Simulation summary

| crystal | case | method | remark | standard Gibbs free energy change at 25 °C [kJ mol⁻¹] |
|---|---|---|---|---|
| aqueous conversion of [Cu(C2H2N3)(H2O)4]⁺ (square pyramidal, doublet, ligand bound by 1 ring N) to [Cu(C2H2N3)(H2O)5]⁺ (octahedral, doublet, ligand bound by 1 ring N) | balanced by liquid water; ligand, in any protonation state: 1,2,3-triazole | PBE0-D3(BJ)/SMD//B3LYP-D4 with no outer waters | not checked against measurements | 3.6 |
| aqueous conversion of [Co(NH3)2(OH)(H2O)3]⁺ (octahedral, quartet) to [Co(NH3)2(OH)(H2O)]⁺ (tetrahedral, quartet) | balanced with H2O(l) | PBE0-D3(BJ)/SMD//B3LYP-D4 with no outer waters | not checked against measurements | -23.2 |
| aqueous conversion of [Ni(C2H4NO2)(OH)(H2O)3] (octahedral, triplet, ligand bound by 1 amine N and 1 carboxyl O) to [Ni(C2H4NO2)(OH)(H2O)2] (square pyramidal, triplet, ligand bound by 1 amine N and 1 carboxyl O) | balanced by liquid water; ligand, in any protonation state: glycinate | ωB97M-V/SMD//B3LYP-D4 with no outer waters | not checked against measurements | 5.9 |
| aqueous conversion of [Ga(C2H5O7P2)(OH)(H2O)2]⁻ (trigonal bipyramidal, singlet, ligand bound by 2 phosphoryl O, protonated at alcohol O and phosphoryl O) to [Ga(C2H6O7P2)(OH)2(H2O)]⁻ (trigonal bipyramidal, singlet, ligand bound by 2 phosphoryl O, protonated at alcohol O and phosphoryl O ×2) | balanced by liquid water; ligand, in any protonation state: 1-hydroxyethane-1,1-diphosphonate | PBE0-D3(BJ)/SMD//B3LYP-D4 with no outer waters | not checked against measurements | 7.1 |
| aqueous conversion of [Ta(C4H4O6)(OH)3(H2O)] (distorted octahedral, singlet, ligand bound by 1 alcohol O and 1 carboxyl O, protonated at alcohol O and carboxyl O) to [Ta(C4H4O6)(OH)3(H2O)2] (pentagonal bipyramidal, singlet, ligand bound by 1 alcohol O and 1 carboxyl O, protonated at alcohol O and carboxyl O) | balanced by liquid water; ligand, in any protonation state: L-tartrate | r2SCAN-D4/SMD//B3LYP-D4 with no outer waters | not checked against measurements | 29.3 |
| aqueous conversion of [Pb(C2H6O7P2)(H2O)3] (roughly square pyramidal, singlet, ligand bound by 2 phosphoryl O, protonated at alcohol O and phosphoryl O ×2) to [Pb(C2H6O7P2)(H2O)] (trigonal pyramidal, singlet, ligand bound by 2 phosphoryl O, protonated at alcohol O and phosphoryl O ×2) | balanced by liquid water; ligand, in any protonation state: 1-hydroxyethane-1,1-diphosphonate | LC-ωPBE-D3(BJ)/SMD//B3LYP-D4 with no outer waters | not checked against measurements | -18.5 |
| aqueous conversion of [WO(O2)2(H2O)2] (distorted pentagonal bipyramidal, singlet, ligand bound by 4 O) to [WO(HO2)(O2)(OH)(H2O)2] (pentagonal bipyramidal, singlet, ligand bound by 3 O, protonated at O) | balanced by liquid water; ligand, in any protonation state: peroxide | ωB97M-V/SMD//B3LYP-D4 with no outer waters | not checked against measurements | 25.7 |
| aqueous conversion of [Zn(C2H6O7P2)(H2O)4] (octahedral, singlet, ligand bound by 2 phosphoryl O, protonated at alcohol O and phosphoryl O ×2) to [Zn(C2H6O7P2)(H2O)4] (trigonal bipyramidal, singlet, ligand bound by 1 phosphoryl O, protonated at alcohol O and phosphoryl O ×2) | ligand, in any protonation state: 1-hydroxyethane-1,1-diphosphonate | PBE0-D3(BJ)/SMD//B3LYP-D4 with no outer waters | not checked against measurements | 0.1 |
| aqueous conversion of [MoO2(C4H4O5)(H2O)2] (distorted octahedral, singlet, ligand bound by 1 alcohol O and 1 carboxyl O, protonated at carboxyl O) to [MoO2(C4H5O5)(OH)] (octahedral, singlet, ligand bound by 1 alcohol OH and 2 carboxyl O, protonated at carboxyl O and coordinated alcohol O) | balanced by liquid water; ligand, in any protonation state: L-malate | PBE0-D3(BJ)/SMD//B3LYP-D4 with no outer waters | not checked against measurements | -5.6 |
| the aqueous conversion of [Ga(C4H5NO2)(OH)(H2O)4]²⁺ (octahedral, singlet, ligand bound by 1 carbonyl O, protonated at amide N) to [Ga(C4H4NO2)(H2O)5]²⁺ (octahedral, singlet, ligand bound by 1 amide N) | balanced by liquid water; ligand, in any protonation state: succinimidate | ωB97M-V/SMD//B3LYP-D4 with 12 explicit outer waters and a learned potential's vibrations | not checked against measurements; unsure by about 10 kJ/mol | 12.0 |
| aqueous conversion of [Cu(NH3)4(H2O)2]²⁺ (octahedral, doublet) to [Cu(NH3)4(H2O)]²⁺ (square pyramidal, doublet) | balanced with H2O(l) | ωB97M-V/SMD//B3LYP-D4 with no outer waters | not checked against measurements | -6.2 |
| aqueous conversion of [ZrCl3(OH)(H2O)2] (distorted octahedral, singlet) to [ZrCl3(OH)(H2O)3] (capped trigonal prismatic, singlet) | balanced with H2O(l) | LC-ωPBE-D3(BJ)/SMD//B3LYP-D4 with no outer waters | not checked against measurements | 27.0 |
| [ReO3F(H2O)2](aq) (distorted O_h, singlet) → [ReO3F(H2O)](aq) (TBP, singlet) | balanced with H2O(l) | ωB97M-V/SMD//B3LYP-D4 with no outer waters | not checked against measurements | 7.5 |
| aqueous conversion of [In(C3H5NO2S)(H2O)4]⁺ (distorted octahedral, singlet, ligand bound by 1 amine N and 1 thiol S) to [In(C3H5NO2S)(H2O)3]⁺ (octahedral, singlet, ligand bound by 1 amine N, 1 carboxyl O and 1 thiol S) | balanced by liquid water; ligand, in any protonation state: L-cysteinate | PBE0-D3(BJ)/SMD//B3LYP-D4 with no outer waters | not checked against measurements | -10.1 |
| aqueous conversion of [Ta(H3SiO4)(OH)4(H2O)] (distorted octahedral, singlet, ligand bound by 1 O, protonated at O ×3) to [Ta(H3SiO4)(OH)4] (trigonal bipyramidal, singlet, ligand bound by 1 O, protonated at O ×3) | balanced by liquid water; ligand, in any protonation state: silicate | r2SCAN-D4/SMD//B3LYP-D4 with no outer waters | not checked against measurements | 21.4 |
| aqueous conversion of [Cr(OH)(H2O)4]⁺ (square pyramidal, quintet) to [Cr(OH)(H2O)5]⁺ (octahedral, quintet) | balanced with H2O(l) | ωB97M-V/SMD//B3LYP-D4 with no outer waters | not checked against measurements | 6.0 |
| the aqueous conversion of [B(C3H3O4)(OH)2(H2O)] (tetrahedral, singlet, ligand bound by 1 carboxyl O, protonated at carboxyl O) to [B(C3H3O4)(OH)2] (trigonal planar, singlet, ligand bound by 1 carboxyl O, protonated at carboxyl O) | balanced by liquid water; ligand, in any protonation state: malonate | PBE0-D3(BJ)/SMD//B3LYP-D4 with no outer waters | not checked against measurements | -12.7 |
| aqueous conversion of [CdCl2(OH)(H2O)2]⁻ (trigonal bipyramidal, singlet) to [CdCl2(OH)]⁻ (trigonal planar, singlet) | balanced with H2O(l) | r2SCAN-D4/SMD//B3LYP-D4 with no outer waters | not checked against measurements | 4.8 |
| aqueous conversion of [Ru(C3H5O3)(H2O)4]²⁺ (octahedral, doublet, ligand bound by 1 alcohol OH and 1 carboxyl O, protonated at coordinated alcohol O) to [Ru(C3H5O3)(H2O)5]²⁺ (octahedral, doublet, ligand bound by 1 alcohol O, protonated at carboxyl O) | balanced by liquid water; ligand, in any protonation state: L-lactate | r2SCAN-D4/SMD//B3LYP-D4 with no outer waters | not checked against measurements | 1.9 |
| aqueous conversion of [Hf(O2)(OH)3(H2O)2]⁻ (pentagonal bipyramidal, singlet, ligand bound by 2 O) to [Hf(HO2)(OH)4(H2O)]⁻ (octahedral, singlet, ligand bound by 1 O, protonated at O) | balanced by liquid water; ligand, in any protonation state: peroxide | ωB97M-V/SMD//B3LYP-D4 with 12 explicit outer waters and a learned potential's vibrations | not checked against measurements; unsure by about 10 kJ/mol | 23.0 |
| aqueous conversion of [MoO2(H2PO4)2(OH)(H2O)]⁻ (distorted octahedral, singlet, ligand bound by 2 phosphoryl O, protonated at phosphoryl O ×4) to [MoO2(HPO4)(H3PO4)(OH)]⁻ (octahedral, singlet, ligand bound by 3 phosphoryl O, protonated at phosphoryl O ×4) | balanced by liquid water; ligand, in any protonation state: phosphate | LC-ωPBE-D3(BJ)/SMD//B3LYP-D4 with no outer waters | not checked against measurements | 2.9 |
| aqueous conversion of [Ru(C2H6O2)(H2O)4]³⁺ (octahedral, doublet, ligand bound by 2 alcohol OH, protonated at coordinated alcohol O ×2) to [Ru(C2H6O2)(H2O)5]³⁺ (octahedral, doublet, ligand bound by 1 alcohol OH, protonated at alcohol O and coordinated alcohol O) | balanced by liquid water; ligand, in any protonation state: ethylene glycol | ωB97M-V/SMD//B3LYP-D4 with no outer waters | not checked against measurements | -0.7 |
| aqueous conversion of [Fe(C2H8N2)2(H2O)2]³⁺ (octahedral, doublet, ligand bound by 4 amine N) to [Fe(C2H9N2)2(OH)2(H2O)2]³⁺ (octahedral, sextet, ligand bound by 2 amine N, protonated at amine N ×2) | balanced by liquid water; ligand, in any protonation state: ethylenediamine | ωB97M-V/SMD//B3LYP-D4 with 12 explicit outer waters and a learned potential's vibrations | not checked against measurements; unsure by about 10 kJ/mol | 26.0 |
| aqueous conversion of [Fe(CH2O2)(OH)(H2O)4]²⁺ (octahedral, sextet, ligand bound by 1 carboxyl O, protonated at carboxyl O) to [Fe(CHO2)(H2O)5]²⁺ (octahedral, sextet, ligand bound by 1 carboxyl O) | balanced by liquid water; ligand, in any protonation state: formate | LC-ωPBE-D3(BJ)/SMD//B3LYP-D4 with no outer waters | not checked against measurements | -1.8 |
| aqueous conversion of [Ce(C2H5O7P2)(OH)(H2O)5]⁻ (square antiprismatic, doublet, ligand bound by 2 phosphoryl O, protonated at alcohol O and phosphoryl O) to [Ce(C2H5O7P2)(OH)(H2O)4]⁻ (capped octahedral, doublet, ligand bound by 2 phosphoryl O, protonated at alcohol O and phosphoryl O) | balanced by liquid water; ligand, in any protonation state: 1-hydroxyethane-1,1-diphosphonate | LC-ωPBE-D3(BJ)/SMD//B3LYP-D4 with no outer waters | not checked against measurements | 0.2 |
| aqueous conversion of [InCl5(H2O)]²⁻ (octahedral, singlet) to [InCl5]²⁻ (trigonal bipyramidal, singlet) | balanced with H2O(l) | ωB97M-V/SMD//B3LYP-D4 with 12 explicit outer waters and a learned potential's vibrations | not checked against measurements; unsure by about 10 kJ/mol | 14.0 |
| aqueous conversion of [In(C4H4O5)(H2O)3]⁺ (octahedral, singlet, ligand bound by 1 alcohol OH and 2 carboxyl O, protonated at coordinated alcohol O) to [In(C4H4O5)(H2O)4]⁺ (capped trigonal prismatic, singlet, ligand bound by 1 alcohol OH and 2 carboxyl O, protonated at coordinated alcohol O) | balanced by liquid water; ligand, in any protonation state: L-malate | ωB97M-V/SMD//B3LYP-D4 with 12 explicit outer waters and a learned potential's vibrations | not checked against measurements; unsure by about 10 kJ/mol | 2.0 |
| aqueous conversion of [Ge(HO2)(OH)5]²⁻ (octahedral, singlet, ligand bound by 1 O, protonated at O) to [Ge(O2)(OH)4]²⁻ (trigonal bipyramidal, singlet, ligand bound by 1 O) | balanced by liquid water; ligand, in any protonation state: peroxide | PBE0-D3(BJ)/SMD//B3LYP-D4 with no outer waters | not checked against measurements | 17.4 |
| aqueous conversion of [Bi(C3H4N2)(OH)(H2O)4]²⁺ (pentagonal pyramidal, singlet, ligand bound by 1 ring N, protonated at ring N) to [Bi(C3H4N2)(OH)(H2O)6]²⁺ (dodecahedral, singlet, ligand bound by 1 ring N, protonated at ring N) | balanced by liquid water; ligand, in any protonation state: pyrazole | ωB97M-V/SMD//B3LYP-D4 with 12 explicit outer waters and a learned potential's vibrations | not checked against measurements; unsure by about 10 kJ/mol | 6.0 |
| aqueous conversion of [In(C3H5NO2S)(H2O)4]⁺ (distorted octahedral, singlet, ligand bound by 1 amine N and 1 thiol S) to [In(C3H5NO2S)(H2O)5]⁺ (pentagonal bipyramidal, singlet, ligand bound by 1 amine N and 1 thiol S) | balanced by liquid water; ligand, in any protonation state: L-cysteinate | r2SCAN-D4/SMD//B3LYP-D4 with no outer waters | not checked against measurements | 22.9 |
| aqueous conversion of [Cu(NO3)2(H2O)2]⁻ (tetrahedral, singlet, ligand bound by 2 O) to [Cu(NO3)2]⁻ (linear, singlet, ligand bound by 2 O) | balanced by liquid water; ligand, in any protonation state: nitrate | PBE0-D3(BJ)/SMD//B3LYP-D4 with no outer waters | not checked against measurements | -13.1 |
| aqueous conversion of [Ni(OH)3(H2O)3] (octahedral, doublet) to [Ni(OH)3(H2O)2] (square pyramidal, doublet) | balanced with H2O(l) | r2SCAN-D4/SMD//B3LYP-D4 with no outer waters | not checked against measurements | 5.3 |